formula, symmetry, case, method, ΔEf [eV]
SnGe₁₂Si₃, "P3m1, #156", "neutral Si vacancy (V_Si) (site 3 of 3), 64-site supercell, all Δμ = 0 relative to the elemental phases", MACE-MPA-0 (machine-learned potential), 1.83
Cu₃K₂Se₄O₁₂, "P1̄, #2", "neutral O vacancy (V_O) (site 3 of 6), 42-site supercell, all Δμ = 0 relative to the elemental phases", r2SCAN meta-GGA, 2.09
Rh₃YP, "I4mm, #107", "neutral Y vacancy (V_Y), 25-site supercell, all Δμ = 0 relative to the elemental phases", GGA-PBEsol, 5.48
Cd3Zn4S7, Cm, "neutral Zn vacancy (site 4 of 4), 28-atom cell, from the pure elements", GGA-PBEsol, 4.10